* aluminum interstitial in amorphous Ta36Si14N50, initial guess: largest voids, structure relaxed, mean across sites: RPBE on r²SCAN geometries (remark: not checked against measurements; a learned potential made the glass; the glass settled further at some sites; an estimate, as the glass settled further at some sites) solution energy (against bulk Al) -0.13 eV
* zinc interstitial in amorphous Ni60Nb40, initial guess: largest voids, structure relaxed, mean across sites: PBEsol on r²SCAN geometries (remark: not checked against measurements; a learned potential made the glass) solution energy (against bulk Zn) 0.48 eV, solution energy at the easiest hop's saddle (against bulk Zn) 1.73 eV
* Mo3Al (Pm-3n, No. 223), substitutional Mg impurity at the Al site: r2SCAN (remark: not checked against measurements) solution energy (against bulk Mg and bulk Al) 1.94 eV
* ditantalum nitride (P-31m, No. 162), S trapped at a vacancy of N, symmetry-distinct N site of lowest energy, S–Ta coordination number 6, vacancy creation included, S2 gas and elemental N as reservoirs: PBEsol on rescaled r²SCAN geometries (remark: not checked against measurements) solution energy (without zero-point energy) 2.65 eV, solution energy (with zero-point energy from r2SCAN) 2.71 eV
* titanium monosilicide (Pnma, No. 62), substitutional Au impurity at the Ti site, element-rich limits at μi = μi(pure element) or where a vacancy formation energy reaches zero, other compounds neglected: PBEsol on r²SCAN geometries (remark: not checked against measurements) solution energy (Ti-rich, Au from bulk Au) 3.22 eV, solution energy (Si-rich, Au from bulk Au) 1.51 eV
* cobalt disilicide (Fm-3m, No. 225), substitutional Ga impurity at the Si site: PBEsol on r²SCAN geometries (remark: not checked against measurements) solution energy (against bulk Ga and bulk Si) 0.84 eV
* magnesium interstitial in amorphous Ru72B28, initial guess: largest voids, structure relaxed, mean across sites: PBEsol on r²SCAN geometries (remark: not checked against measurements; a learned potential made the glass) solution energy (against bulk Mg) 0.83 eV
* rhodium aluminide (Pm-3m, No. 221), substitutional Si impurity at the Al site, element-rich limits at μi = μi(pure element) or where a vacancy formation energy reaches zero, other compounds neglected: PBEsol on r²SCAN geometries (remark: not checked against measurements) solution energy (Rh-rich, Si from bulk Si) -1.38 eV, solution energy (Al-rich, Si from bulk Si) 0.56 eV
* cobalt interstitial in amorphous Ga2O3, net charge +2, Fermi energy at midgap, cell average over ground-state sites: HSE06 on r²SCAN geometries (remark: not checked against measurements; a learned potential made the glass; this method may prefer other sites) solution energy (against a free Co atom) -5.89 eV
* tungsten disilicide (I4/mmm, No. 139), substitutional Nb impurity at the W site, element-rich limits at μi = μi(pure element) or where a vacancy formation energy reaches zero, other compounds neglected: optB86b-vdW on r²SCAN geometries (remark: not checked against measurements; may not be converged with the cell's size) solution energy (W-rich, Nb from bulk Nb) -0.52 eV, solution energy (Si-rich, Nb from bulk Nb) -1.45 eV
* an extra Be atom in amorphous W36Si14N50, relaxed from the largest voids, mean over sites: RPBE on r²SCAN geometries (remark: not checked against measurements; a learned potential made the glass) solution energy (against bulk Be) -0.67 eV
* dimolybdenum carbide (Pbcn, No. 60), Be in an interstitial position: RPBE on r²SCAN geometries (remark: not checked against measurements) solution energy (against bulk Be) 1.69 eV
* tantalum hemicarbide (P-3m1, No. 164), substitutional Sn impurity at the Ta site: optB86b-vdW on r²SCAN geometries (remark: not checked against measurements) solution energy (against bulk Sn and bulk Ta) 3.31 eV
* zirconium diboride (P6/mmm, No. 191), Fe in an interstitial position: optB86b-vdW on r²SCAN geometries (remark: not checked against measurements; may not be converged with the cell's size; it pushes an atom of B off its site) solution energy (against bulk Fe) 6.96 eV
* trinickel silicide (Pm-3m, No. 221), Cl in an interstitial position, energetically most favorable site, gaseous Cl2 as the Cl reservoir: r²SCAN+rVV10 on rescaled r²SCAN geometries (remark: not checked against measurements; the small cell strains the interstitial, raising its energy) solution energy (without zero-point energy) 6.54 eV, solution energy (with zero-point energy from r2SCAN) 6.59 eV
* Ni2Si (Pnma), Na on Ni's site, the lowest of the inequivalent sites, rich limits set by the pure elements or spontaneous vacancies, ignoring other compounds: optB86b-vdW on r²SCAN geometries (remark: not checked against measurements) solution energy (Ni-rich, Na from bulk Na) 2.55 eV, solution energy (Si-rich, Na from bulk Na) 1.75 eV
* ruthenium metal (P6_3/mmc, No. 194), K substitutional: r2SCAN (remark: not checked against measurements) solution energy (against bulk K) 6.61 eV
* one additional Co atom in an amorphous SiO2 network carrying one OH group per six Si atoms, net charge +1, Fermi energy at midgap, cell average over ground-state sites: PBEsol on r²SCAN geometries (remark: not checked against measurements; the glass is a bond-switching model) solution energy (against bulk Co) 3.20 eV, solution energy (against a free Co atom) -2.62 eV
* zinc interstitial in amorphous TiB2, initial guess: largest voids, structure relaxed, mean across sites: RPBE on r²SCAN geometries (remark: not checked against measurements; a learned potential made the glass; the glass settled further at some sites; an estimate, as the glass settled further at some sites) solution energy (against bulk Zn) 0.46 eV
* aluminum (Fm-3m, No. 225), Na substitutional: RPBE on r²SCAN geometries (remark: not checked against measurements) solution energy (against bulk Na) 1.01 eV
* an extra Co atom in amorphous Zr2Al2O7, charge +2, Fermi level at mid-gap, mean over cells' lowest sites: DD-PBE0 on r²SCAN geometries (remark: not checked against measurements; a learned potential made the glass) solution energy (against a free Co atom) -3.87 eV
* indium interstitial in amorphous La2Si2O7, net charge +2, Fermi energy at midgap, cell average over ground-state sites: DD-PBE0 on r²SCAN geometries (remark: not checked against measurements; a learned potential made the glass) solution energy (against a free In atom) -1.42 eV
* Ti_i in CDO (SiCOH), CH3/Si = 2/3, q = 0, average of the lowest-energy sites of the cells: r2SCAN (remark: not checked against measurements; the glass is a bond-switching model) solution energy (against bulk Ti) 2.15 eV, solution energy (against a free Ti atom) -2.49 eV
* nickel interstitial in amorphous LaAlO3, net charge +2, Fermi energy at midgap, cell average over ground-state sites: HSE06 on r²SCAN geometries (remark: not checked against measurements; a learned potential made the glass) solution energy (against a free Ni atom) -3.20 eV